Calculated properties

We ran BLYP on a (010) slab of magnesium metavanadate (MgV$_2$O$_6$) (C2/m) (6.9 Å film) (remark: doubtful: it includes the strain energy of another functional's geometry) and found that its surface energy σ is 0.33 J/m2.

We ran DFT (PBEsol) on a (100) slab of ZnNaAs (P4/nmm) (8.2 Å film) and found that its surface energy σ is 0.53 J/m2.

When a (100) slab of ordered Mg$_{0.5}$Cd$_{0.5}$F$_2$ (Cmmm) (7.0 Å film) is calculated with PET-MAD-S 1.6 (machine-learned potential), the surface energy σ is 0.67 J/m2.

When a (110) slab of tin(IV) sulfide (SnS$_2$) (I$\bar{4}$2d) (7.8 Å film) is calculated with PET-MAD-S 1.6 (machine-learned potential), the surface energy σ is 0.61 J/m2.

When a (111) slab of bcc iron (6.6 Å film) is calculated with DFT (PBE), the surface energy σ is 2.75 J/m2. In experiments on Fe (α (bcc), Im-3m), the mean surface energy is 2.2 J/m².

We ran PET-OMat-S (machine-learned potential) on a (110) slab of Cd$_2$Zr (I4/mmm) (11.0 Å film) and found that its surface energy σ is 1.07 J/m2.

When a (010) slab of ordered In$_{0.8}$Ga$_{0.2}$Sb (Cm) (4.6 Å film) is calculated with DFT (PBE), the surface energy σ is 0.29 J/m2.

When the (11-20) surface of Ga3Al2P5 (R3m) (3.9 Å film) is calculated with DFT (PBE), the surface energy σ is 0.63 J/m2.

We ran DFT (PBEsol) on a (11$\bar{2}$0) slab of CdGePAs (R3m) (4.1 Å film) and found that its surface energy σ is 0.28 J/m2.

When the (010) surface of Al2GeSiO7 (Cm) (3.9 Å film) is calculated with MACE-MPA-0 (machine-learned potential), the surface energy σ is 2.13 J/m2.

When the (11-20) surface of BaAgAs (P63/mmc) (9.1 Å film) is calculated with PET-OMAD-S (machine-learned potential), the surface energy σ is 0.72 J/m2.

We ran PET-OMat-S (machine-learned potential) on a (001) slab of wolframite-type nickel(II) tungstate (4.9 Å film) and found that its surface energy σ is 1.18 J/m2.